DFT results

| crystal | space group | system | theory | computed band gap [eV] |
|---|---|---|---|---|
| zirconium titanium vanadium nitride (ZrTiVN3) | Imm2, orthorhombic | - | HSE06 | 0.0 |
| nickel copper antimonide (NiCuSb2) | P-3m1, trigonal | -2% biaxial strain in the (11-20) plane | HSE06 | 0.0 |
| V-Ru-Co-Pt compound V2Ru2CoPt3 | Fmmm, orthorhombic | - | r²SCAN | 0.0 |
| GaInAg2Br4I4 | P1, triclinic | - | DD-RSH-CAM | 4.6 |